Calculated properties

Crystal & Symmetry & System & Functional & Remark & Result \\
\hline
A-type La$_{2}$O$_{3}$ & - & $\mathrm{H_{i}}$-$\mathrm{Si_{La}}$ complex, charge -2, C1 symmetry, local vibrational mode: the 3rd highest of 5 & RPBE at r²SCAN's lattice & the structure may be metastable in r2SCAN & harmonic wavenumber 784 cm-1 \\
an adlayer of Cp on Rh(100) & - & 1.82 nm² cell & RPBE//rev-vdW-DF2 & not checked against measurements & mean formation energy per adsorbate (0.6 per nm², against CH4(g) and H2(g)) 5.06 eV; mean formation energy per adsorbate (1.1 per nm², against CH4(g) and H2(g)) 5.10 eV; mean formation energy per adsorbate (1.7 per nm², against CH4(g) and H2(g)) 5.16 eV; mean formation energy per adsorbate (2.2 per nm², against CH4(g) and H2(g)) 5.24 eV; mean formation energy per adsorbate (2.8 per nm², against CH4(g) and H2(g)) 5.33 eV; mean formation energy per adsorbate (3.3 per nm², against CH4(g) and H2(g)) 5.96 eV \\
bare GeO$_{2}$(110) in the rutile structure & - & ordered monolayer of the thiol C18H38S (R-SH → RS* + H*, R = octadecyl, H* on a surface anion), 3.74 molecules per nm², 2 per cell & BEEF-vdW on rev-vdW-DF2 geometries & not checked against measurements; sensitive to the slab's thickness & reaction energy per molecule (from the uncoated surface and the gas, negative if favourable) -1.87 eV \\
Mo(CO)₆ adsorbed on the (110) facet of Mo₅Si₃ with Si as the terminating layer & - & - & rev-vdW-DF2 & - & zero-point energy change on adsorption 0.02 eV; net Bader charge on the adsorbate -0.07 e; work function change on adsorption (one adsorbate per 1.68 nm²) -0.01 eV; highest harmonic wavenumber of the adsorbate 2098 cm-1 \\
amorphous In$_{2}$O$_{3}$ (a-In$_{2}$O$_{3}$) & - & O atom (bonded to 3 In; 3.85 Å from the defect) at an O vacancy holding one H (charge -1; as H on metal; the missing O was bonded to 3 In; nearest metals In at 1.7 Å, In at 1.9 Å, In at 2.2 Å, In at 3.3 Å and In at 3.7 Å) & HSE06 on r²SCAN geometries & such values missed their lab check; a learned potential made the glass; the structure isn't a minimum in HSE06; it may ionize in a larger cell; metals trap two of the electrons, and in HSE06 such forms are almost never as stable as charge +1 & quadrupole coupling C_Q of ¹⁷O 5.01 MHz \\
Si & - & $\mathrm{S_{Si}}$-$\mathrm{As_{Si}}$ complex, charge 0, spin 1/2, about Cs symmetry, nucleus: S with 3 Si at 2.28 to 2.31 Å, part of the defect, 2.3 Å from the atom with the most spin & PBEsol on HSE06 geometries & the cell is far too small for this state; the isotropic part lacks core polarization & isotropic ³³S hyperfine coupling a 118 MHz; axial ³³S hyperfine coupling b (A∥ = a + 2b) 0.89 MHz \\
orthorhombic PdSi & Pnma & rearranged defect that replaces one Pd with C & PBEsol & not checked against measurements; a lower pair with a displaced host atom isn't counted & formation energy relative to that of C's most stable site (extreme Pd-rich limit, where a native defect costs no energy) 0.00 eV; formation energy relative to that of C's most stable site (extreme Si-rich limit, where a native defect costs no energy) 0.00 eV; formation energy relative to that of C's most stable site (chemical potentials midway between their two extremes) 0.00 eV \\
originally adsorbate-free amorphous Al$_{2}$O$_{3}$ following oxygen-to-bromine exchange (5.4 O removed per nm², 2 Br added per O removed) & - & reaction O(surface) + Br2(g) → 2 Br(surface) + 1/2 O2(g), 1.11 nm² cell & RPBE//r²SCAN+rVV10 & not checked against measurements; a rebuilt layer, which a real surface needn't reach; one patch of a glass that a learned potential made; the slab may be too thin & mean reaction energy (from zero up to this coverage) 0.99 eV \\
C_i near the interface of nitrided SiO$_{2}$ with polar-face 4H-SiC & - & 5.6 Å into the amorphous SiO2 from interface 1, the Si face, (0001), of 4H-SiC against nitrided SiO2, bonded to 1 O + 1 Si at charge +2, bonded to 1 O + 2 Si at charge -1 & HSE06 & one site in one model & net spin moment (charge state -1) 1 μB; length of the C atom's shortest bond, to O (charge state -1) 1.350 Å; intrinsic atomic orbital (IAO) charge of the C atom (charge state -1) -0.53 e; largest Hirshfeld spin of one atom, on C (charge state -1) 0.50 μB \\
ZrO$_{2}$ in the tetragonal P42/nmc structure with Al replacing 3.12% of the cations and H replacing 1.56% of the anions & - & stress-free, one quasi-random Zr31AlO63H cell & LDA & the same calculation in r2SCAN+rVV10 missed its lab check & energy relative to the polar Pca21 phase -1.9 meV per formula unit \\
wurtzite AlN & P63mc & S on N's site, charge 0, spin 1/2, about Cs symmetry, nucleus: Al with 3 N at 1.88 to 1.89 Å and 1 S at 2.31 Å, with the most spin & r²SCAN on HSE06 geometries & the isotropic part lacks core polarization & isotropic ²⁷Al hyperfine coupling a 225 MHz; axial ²⁷Al hyperfine coupling b (A∥ = a + 2b) 27.9 MHz \\
silanol-terminated SiO$_{2}$ (α-cristobalite, (101) face) with 4.9 single ≡Si–OH sites per nm² & - & C atom (in C6H17N3Zr; bonded to 2 H and N) of the adsorbed product of the step O-Zr(NMe2)3* + H → O-Zr(NMe2)2(NMeCH2)* + H2 (earlier: Zr(NMe2)4 binds at O-H and loses NMe2 as HNMe2), coverage 0.61 per nm² & r²SCAN+rVV10 & the product may have lower forms & bond length C-H 1.08 Å; bond length C-N 1.35 Å; height above the adsorbate-free surface's top heavy atom 3.7 Å \\
a-Ga-Zn-O (cation ratio Ga:Zn = 1:5) & - & O atom (bonded to 1 Ga and 3 Zn at 1.86 to 2.11 Å), defect-free, quenched sample 3 & HSE06 on r²SCAN geometries & such values missed their lab check; a learned potential made the glass & quadrupole coupling C_Q of ¹⁷O -2.41 MHz \\
gaseous OsI4 & - & name: osmium tetraiodide & binary-encounter-Bethe (BEB) theory on G0W0 levels//ωB97X-D3(BJ) & not checked against measurements & total electron-impact ionization cross section at 10 eV 1.14 Å²; total electron-impact ionization cross section at 12 eV 3.95 Å²; total electron-impact ionization cross section at 15 eV 9.72 Å²; total electron-impact ionization cross section at 20 eV 16.9 Å²; total electron-impact ionization cross section at 30 eV 24.9 Å²; total electron-impact ionization cross section at 50 eV 29.0 Å² \\
cubic Nb & Im$\bar{3}$m & substitutional Sc on the Nb site at the 1/2⟨111⟩ screw dislocation, Burgers vector 1/2⟨111⟩, line along ⟨111⟩, one defect per 8.5 Å of line & r²SCAN on PBEsol geometries & this method missed its lab check in other metals & binding energy to the dislocation (positive if they attract) 0.21 eV \\
the reaction Ir(CH2CHCHCH2)(Cp)* + O* → Ir(CH2CHCCH2)(Cp)* + OH* on Ir(111) precovered with 7.4 O per nm² & - & 1.61 nm² cell & optB88-vdW//rev-vdW-DF2 & the same calculation in rev-vdW-DF2 missed its lab check on clean surfaces' barriers; the barrier may be too high, as the path starts above the reactants' lowest state; a lower path, on which other bonds change too, may exist & activation barrier from the separately adsorbed reactants 1.63 eV \\
O dangling bond with one Si back-bond near the SiO$_{2}$/Si(001) interface (model 3) & - & 5.3 Å into the amorphous SiO2 from interface 1, total charge 0, reaction: O-H → bare O + H on a nearby anion & HSE06 & one path at one site in one model; not checked against measurements & forward barrier 2.91 eV; reverse barrier 0.44 eV; reaction energy (final less initial state) 2.47 eV \\
tetragonal TiPbO$_{3}$ & - & point defect $\mathrm{Pd_{i}}$ & DD-RSH-CAM & a lower state may be missing; less sure for a partly filled d or f shell; a charge may not be stable; this method missed its lab check & transition level above valence band (+3/+2) 0.25 eV; transition level below conduction band (+3/+2) 3.61 eV \\
hexagonal SiC & P6$_{3}$mc & Li interstitial at a 1SSF(3,1) on (0001), 4H polytype, Zhdanov numbers counted towards the Si face, charge +1 & PBEsol on rescaled r²SCAN geometries (VASP) & not checked against measurements; uncertain by about 0.005 eV from the potential step across the fault & segregation energy (on the lowest site near the fault's middle, negative if bound, from the side of the polar fault on which the guest's energy is lower) 0.013 eV \\
β-phase Ga$_{2}$O$_{3}$ (010) facet with a hydroxyl layer of 5.8 terminally bound and 5.8 bridge-bonded OH per nm² & - & O atom (in C2H6GaO3; bonded to 2 O; accepting an H bond from O) of the adsorbed product of the step O-GaMe2* + O3 → O-GaMe(OOOMe)* (earlier: GaMe3 binds at O-H and loses Me as CH4), coverage 0.73 per nm² & r²SCAN ΔSCF on r²SCAN+rVV10 geometries & its lab check passed, but had no case like this; the product may have lower forms & initial-state part of the O 1s shift (relative to the substrate's own line) 3.59 eV \\
MgO & Fm-3m & F on O's site next to Sc on Mg's site, in its lowest form at each charge & HSE06 & the pair may not be bound; not checked against measurements & lowest principal value of the elastic dipole (positive if it expands the crystal) (charge +2, Fermi level at the valence band top) 8.7 eV; middle principal value of the elastic dipole (positive if it expands the crystal) (charge +2, Fermi level at the valence band top) 8.8 eV; highest principal value of the elastic dipole (positive if it expands the crystal) (charge +2, Fermi level at the valence band top) 8.8 eV \\
In-Ga-Zn oxide (amorphous, 2:1:2 metal atomic ratio) & - & O atom (bonded to 3 In and 1 Zn at 2.02 to 2.31 Å), defect-free, quenched sample 6 & r2SCAN & such values missed their lab check; a learned potential made the glass & quadrupole coupling C_Q of ¹⁷O -2.43 MHz; field-gradient asymmetry η 0.36 \\
α-TeO$_{2}$ & - & point defect $\mathrm{Ag_{i}}$ & G0W0@r²SCAN + r²SCAN relaxation energies & a lower state may be missing; less sure for a partly filled d or f shell; the host's gap may be too narrow; not converged with the cell's size; not checked against measurements & transition level above valence band (+2/+1) 0.53 eV \\
α-As$_{2}$Te$_{3}$ & C2/m & point defect $\mathrm{C_{i}}$ & r²SCAN+rVV10 with HSE06 band edges & a lower state may be missing; spin-orbit coupling matters here, and is left out; this method missed its lab check & transition level above valence band (+2/+1) 0.34 eV; transition level below conduction band (+2/+1) 0.42 eV \\
amorphous Nb2O5 & - & reaction Nb-O + HF → Nb-F + H-O of one molecule with one Nb-O bond, at one 2 Å bond picked as typical, with the attacked Nb bonded to 6 O, and the leaving O to 2 Nb at an angle of 163° to the bond, with the molecule beside it, before it reacts & r²SCAN+rVV10 & a learned potential made the glass; other bonds change too & Bader charge of the attacked Nb 2.88 e; Bader charge of the leaving O -1.13 e; Bader charge of the molecule's F -0.80 e; Bader charge of the transferred H 0.73 e \\
hexagonal Ti$_{3}$SiC$_{2}$ & P6$_{3}$/mmc & point defect $\mathrm{Nb_{Ti}}$, the lowest of the inequivalent sites & r2SCAN & not checked against measurements & solution energy (against bulk Nb and bulk Ti) 0.44 eV \\
Pd(111) (clean surface) & - & C atom (in C2H6N; bonded to 3 H and N; one of 2 alike) of the adsorbed product of the step Ti(NMe2)4 → Ti(NMe2)3* + NMe2*, coverage 0.95 per nm² & r²SCAN ΔSCF on r²SCAN+rVV10 geometries & not checked against measurements; the product may have lower forms & core-level C 1s binding-energy shift (relative to C bonded to 3 H and N in gaseous Ti(NMe2)4, a mean over 8 such atoms, after adding the adsorbate-free surface's work function) -0.55 eV; initial-state part of the C 1s shift (relative to C bonded to 3 H and N in gaseous Ti(NMe2)4, a mean over 8 such atoms, after adding the adsorbate-free surface's work function) 1.85 eV; final-state (screening) part of the C 1s shift (relative to C bonded to 3 H and N in gaseous Ti(NMe2)4, a mean over 8 such atoms, after adding the adsorbate-free surface's work function) -2.40 eV \\
a bilayer of HfSSe (S-Hf-Se from the bottom) on SnS2 in AbC BcA stacking & - & sites lettered from the bottom, anions in capitals, strained to a common lattice & optB86b-vdW & not checked against measurements; sensitive to the choice of valence shells & energy relative to AbC AbC stacking 16.89 meV per unit cell; interlayer spacing between the facing atomic planes 3.058 Å \\
Ta-for-Al substitution at the (211) twin boundary in θ-CuAl$_{2}$ & - & most stable site, one solute atom per 0.74 nm² & r2SCAN & - & shortest Ta-Al distance from the solute 2.66 Å; shortest Ta-Cu distance from the solute 2.69 Å; Bader charge of the Ta solute 0.32 e; Voronoi volume of the Ta solute 15.7 Å³ \\
a-Ga-Zn-O (cation ratio Ga:Zn = 5:1) & - & O atom (bonded to 1 Ga and 2 Zn; 3.17 Å from the defect) at an O vacancy with one H 2.1 Å away (charge -1; as H on metal; the missing O was bonded to 3 Ga; the metals nearest to the vacant site are Ga at 1.5 Å, Ga at 1.6 Å, Ga at 2.1 Å, Ga at 3.2 Å and Zn at 3.3 Å) & HSE06 on r²SCAN geometries & such values missed their lab check; a learned potential made the glass; metals trap two of the electrons & quadrupole coupling C_Q of ¹⁷O 5.27 MHz \\
single niobium atom on the (111) face of silver & - & unreacted with the surface & PBEsol & the same calculation in r2SCAN+rVV10 missed its lab check; the program warned about an electronic state & binding energy against the free atom (positive if bound) 3.09 eV \\
monoclinic HfO$_{2}$ & P2$_{1}$/c & $\mathrm{Sc_{Hf}}$-$\mathrm{F_{O}}$ complex, charge -1, spin 1/2, on the O site with 3 Hf at a mean 2.08 Å, about C1 symmetry, nucleus: Hf with 7 O at 2.07 to 2.24 Å, 3.22 Å from the atom with the most spin & PBEsol on HSE06 geometries & - & net spin on the atom (in its Voronoi cell) 0.137 electrons \\